Calculated properties

Within LDA, an anatase TiO2 supercell of 16 formula units with 4 O replaced by F and 1 Ti vacancy (lowest arrangement found, stress-free) (remark: the same calculation in r2SCAN+rVV10 missed its lab check; these methods wrongly put other TiO2 phases below rutile) is found to have an energy difference ΔE relative to the rutile structure of -13.6 meV per formula unit.
an anatase TiO2 supercell of 16 formula units with 1 Ti replaced by Sc and 1 H added interstitially (lowest arrangement found, stress-free) was studied in GGA-PBEsol (remark: the same calculation in r2SCAN+rVV10 missed its lab check; the rutile cell can't hold a distortion that may lower it; these methods wrongly put other TiO2 phases below rutile), where its energy difference ΔE relative to the rutile structure equals -50.7 meV per formula unit.
Within LDA, brookite TiO2 with 4 In for Ti and 2 O vacancies in 8 formula units (lowest arrangement found, stress-free) (remark: the same calculation in r2SCAN+rVV10 missed its lab check; the rutile cell is probably only metastable; the brookite cell is probably only metastable; the brookite cell is partly reconstructed; these methods wrongly put other TiO2 phases below rutile; the brookite cell's phonons weren't tested) is found to have an energy difference ΔE relative to the rutile structure of -163.1 meV per formula unit.
α-PbO2-type TiO2 with 1 Sn substituted for Ti per 8 formula units (stress-free) was studied in HSE06 on r2SCAN+rVV10 geometries (remark: the same calculation in r2SCAN+rVV10 missed its lab check; these methods wrongly put other TiO2 phases below rutile; the α-PbO2-type cell's phonons weren't tested), where its energy difference ΔE relative to the rutile structure equals -12.3 meV per formula unit.
Ge-alloyed anatase TiO2 with 5 Ge on the Ti sublattice per 8 formula units (one quasi-random cell, stress-free) was studied in GGA-PBEsol (remark: the same calculation in r2SCAN+rVV10 missed its lab check; these methods wrongly put other TiO2 phases below rutile), where its energy difference ΔE relative to the rutile structure equals 87.2 meV per formula unit.
α-PbO2-type TiO2 with 7 Ge substituted for Ti per 8 formula units (one quasi-random cell, stress-free) was studied in r2SCAN+rVV10 (remark: this method missed its lab check; these methods wrongly put other TiO2 phases below rutile; the α-PbO2-type cell's phonons weren't tested), where its energy difference ΔE relative to the rutile structure equals 65.8 meV per formula unit.
α-PbO2-type TiO2 with 1 Ce substituted for Ti per 8 formula units (stress-free) was studied in LDA (remark: the same calculation in r2SCAN+rVV10 missed its lab check; the α-PbO2-type cell is partly reconstructed; these methods wrongly put other TiO2 phases below rutile; the α-PbO2-type cell's phonons weren't tested), where its energy difference ΔE relative to the rutile structure equals -76.2 meV per formula unit.
Within GGA-PBEsol, α-PbO2-like TiO2 with 2 Ti → Y and 1 O vacancy per 8-formula-unit cell (lowest arrangement found, stress-free) (remark: the same calculation in r2SCAN+rVV10 missed its lab check; the α-PbO2-type cell is probably only metastable; the α-PbO2-type cell is partly reconstructed; these methods wrongly put other TiO2 phases below rutile; the α-PbO2-type cell's phonons weren't tested) is found to have an energy difference ΔE relative to the rutile structure of -84.6 meV per formula unit.